Computed values

BaSrCu6Si2 in P-4m2, 1 + 1 superlattice | r²SCAN | density of states within about 0.4 eV of the Fermi level: 0.402 states/eV per atom
YGaSi$_2$ in P4/mmm, #123 | r²SCAN | volume: 18.3 Å³/atom
SnPb3SeSTe2 in Cm, monoclinic, 1 + 1 superlattice | r2SCAN+rVV10 | median energy of the optical transitions: 2.515 eV
Fe$_2$Pt$_2$NiAuCu$_2$ in P$\bar{4}$m2, #115, m/n superlattice, m = 1, n = 1 | DFT-LDA | formation energy: -0.05 eV/atom
SnAt2, sheet | HSE | electron affinity: 3.69 eV
LaAg2AlPb in I4mm, 1 + 1 superlattice | PBEsol+D3(BJ) | density of states within about 0.4 eV of the Fermi level: 0.419 states/eV per atom
Y$_3$ZrRh$_4$ in P4/mmm, #123 | r²SCAN | density of states within about 0.4 eV of the Fermi level: 0.517 states/eV per atom
Ti2Fe3As2 in R3m | MACE-MPA-0+D3(BJ) (machine-learned potential) | shear modulus (Hill average): 82.48 GPa | Young's modulus (Hill average): 224.2 GPa | elastic constant C11: 384.7 GPa | elastic constant C12: 206.9 GPa | elastic constant C13: 209.7 GPa | elastic constant C33: 365.6 GPa
ordered Mn$_2$FeAl$_{0.5}$Ga$_{0.5}$ in Pmmm, #47, m/n superlattice, m = 1, n = 1 | vdW-DF | density of states within about 0.4 eV of the Fermi level: 0.873 states/eV per atom | spin polarisation near the Fermi level: 10.37 % | largest spin moment on one atom: 1.933 μB
TiCoNiAl$_2$ in Pm, #6, m/n superlattice, m = 1, n = 1 | optPBE-vdW | net magnetic moment: 0.08 μB/atom
Ti$_2$PSe$_2$, 2D sheet, parallel-stacked bilayer, Se on top of Se | r2SCAN+D3(BJ) | density of states within about 0.2 eV of the Fermi level: 0.382 states/eV per atom | binding energy of the two layers: 0.342 J/m²
GeP, sheet, two layers, parallel, P over a deeper P | HISS | ionization energy: 5.99 eV
TaRuGe in Pnma, #62 | GGA-PBEsol | volume: 15.1 Å³/atom
Hf$_2$GaB in R3m, #160 | HSE | density of states within about 0.4 eV of the Fermi level: 0.534 states/eV per atom
ordered K$_{0.5}$Na$_{0.5}$CdBi in P$\bar{3}$m1, #164 | PET-OMAD-S (machine-learned potential) | shear modulus (Hill average): 10.37 GPa | Young's modulus (Hill average): 26.53 GPa | elastic constant C11: 51.92 GPa | elastic constant C12: 19.82 GPa | elastic constant C13: 10.33 GPa | elastic constant C33: 19.84 GPa
MgHfZrIn in Pmma, #51, m/n superlattice, m = 1, n = 1 | r²SCAN | formation energy: -0.17 eV/atom
Mn$_2$FeIr$_2$CoAlGa in P$\bar{4}$m2, #115, m/n superlattice, m = 2, n = 2 | r2SCAN+rVV10 | net magnetic moment: 1.39 μB/atom
Ti2FeIr in Fm-3m | MACE-MPA-0 (machine-learned potential) | volume: 14.2 Å³/atom
CoNiAu$_2$Cu$_2$In$_2$ in P$\bar{4}$m2, #115, m/n superlattice, m = 1, n = 1 | GGA-PBEsol (remark: not the ground state) | formation energy: -0.02 eV/atom
Ca$_3$Zn in P4/mmm, #123 | DFT-LDA (remark: doubtful: it includes the strain energy of another functional's geometry) | formation energy: -0.01 eV/atom
ordered SrSbO$_2$Br$_{0.5}$Cl$_{0.5}$ in P$\bar{1}$, #2, m/n superlattice, m = 2, n = 2 | GGA-PBEsol | hole mass (harmonic mean over directions): 1.128 m_e
YCu$_3$AsP in P3m1, #156, m/n superlattice, m = 1, n = 1 | SCAN+rVV10 (remark: doubtful: the cell may not be fully relaxed) | density of states within about 0.4 eV of the Fermi level: 0.097 states/eV per atom
ordered Ca$_3$Sn$_{0.5}$Ge$_{0.5}$O in P4/mmm, #123, m/n superlattice, m = 1, n = 1 | SevenNet-l3i5+D3(BJ) (machine-learned potential) | bulk modulus: 70 GPa
LiMgPdSn-type MnFeCoGa, m/n superlattice, m = 1, n = 1 | r²SCAN | volume: 12.0 Å³/atom